Na5NbO5 (space group #15) was studied in r²SCAN, where its ΔHf equals -2.15 eV per atom.